Within PET-OMat-S (machine-learned potential), CaCu5-type LaCu5 (P6/mmm) is found to have an atomic volume of 15.9 Å^3/atom.
Within GGA-PBE, Ti8C5 (R-3m) (at 16 GPa) is found to have a density of states N(E) averaged over approximately E$_F$ ± 0.4 eV of 0.476 states/eV per atom.